Compound	Space group	Theory	Result
VSn2	P6222, #180	r2SCAN meta-GGA	mean Bader basin volume (V) 14.1 Å³; mean Bader basin volume (Sn) 24.0 Å³
ScMgAg	I4mm, #107	r2SCAN meta-GGA	electrons per atom (filled shells, Sc 3d) 2.0; band centre from the Fermi level (filled shells, Sc 3d) -1.29 eV; electrons per atom (filled shells, Ag 4d) 9.8; band centre from the Fermi level (filled shells, Ag 4d) -5.35 eV
LiCuZrTe3	C2/m	r2SCAN+rVV10	electrons per atom (filled shells, Te 5p) 4.6; band centre from the valence band top (filled shells, Te 5p) -2.86 eV
Eu3GdO4Cl4	Pmm2, #25	r2SCAN meta-GGA	theoretical band gap 0.1 eV
Sr2NiTeO6	P21/c, #14	r2SCAN+U	electron mass (along b) 0.39 m_e; electron mass (at 23° from [101]) 0.44 m_e; electron mass (at 12° from [10−1]) 0.45 m_e
RbLi6SbO6	R-3m	r2SCAN meta-GGA	r2SCAN gap without the coupling 4.15 eV
Nb4InC2Bi	P-6m2	r2SCAN meta-GGA	electrons per atom (filled shells, C 2p) 3.2; band centre from the Fermi level (filled shells, C 2p) -4.63 eV; electrons per atom (filled shells, Bi 6s) 1.6; band centre from the Fermi level (filled shells, Bi 6s) -11.91 eV; electrons per atom (filled shells, Bi 6p) 3.3; band centre from the Fermi level (filled shells, Bi 6p) -4.01 eV
MoC3OS2Cl7	Pc	r2SCAN+U+rVV10	electrons per atom (filled shells, Mo 4d) 3.8; band centre from the valence band top (filled shells, Mo 4d) -3.86 eV; electrons per atom (filled shells, C 2p) 2.3; band centre from the valence band top (filled shells, C 2p) -5.76 eV; electrons per atom (filled shells, O 2p) 4.4; band centre from the valence band top (filled shells, O 2p) -3.95 eV